DFT results

formula & symmetry & case & method & volume [Å3/atom] \\
\hline
magnesium germanium nitride & #156 & -1.5% (0001) biaxial strain & DFT-PBEsol & 11.7 \\